First-principles data

## rock-salt AsSc, after r2SCAN structural relaxation
r2SCAN + Boltzmann transport with a constant mean free path results
remark: this method missed its lab check; the mean Hall coefficient's sign depends on the scattering that is assumed; the bands' parts of the mean Hall coefficient nearly cancel, so unequal scattering could change even its sign
ordinary weak-field Hall coefficient at 295 K (negative if electron-like): -6.21 ×10⁻¹⁰ m³/C